Computed values

lead zirconium titanium oxide (Pb2ZrTiO6) (#99), +1.2% biaxial strain in the (110) plane / PET-MAD-S 1.6 (machine-learned potential) / strain-induced change in total energy 2.388 meV per atom / average in-plane stress (tensile positive) 2.303 GPa
In10SbP3As6 (#1), +1.5% shear strain between [001] and [100] / SevenNet-l3i5 (machine-learned potential) / strain-induced change in total energy 0.576 meV per atom / stress in shear 0.420 GPa
MgZnO2 (Pmc21), +2% uniaxial strain along [100], other dimensions held / PET-OMat-S+D3(BJ) (machine-learned potential) / strain-induced change in total energy 2.751 meV per atom / uniaxial stress (tension positive) 3.656 GPa
CuPt-ordered InGaP2, +2% biaxial strain in the (0001) plane, other dimensions held / DFT (LDA) / strain-induced change in total energy 10.17 meV per atom / average in-plane stress (tensile positive) 3.442 GPa